Crystal  Symmetry  Functional  V/N [Å³ per atom]
InAlMgO4  R3m  MACE-MPA-0 (machine-learned potential)  11.5